GaP (space group F-43m), recoiling Ga atom, bonded to 4 P, 144-atom cell at 0 K, kicked about 3° off [111], 3° from pointing at a bonded neighbour, on a line that passes 0.1 Å from the P atom 2.4 Å ahead, one trajectory after a recoil of 14.3 eV by r²SCAN molecular dynamics → distance of the struck atom from its site (at 6.63 fs) 0.41 Å, distance of the struck atom from its site (at 8.52 fs) 0.52 Å, distance of the struck atom from its site (at 12.66 fs) 0.74 Å, distance of the struck atom from its site (at 17.6 fs) 0.92 Å, distance of the struck atom from its site (at 25.84 fs) 1.11 Å, distance of the struck atom from its site (at 38.61 fs) 1.28 Å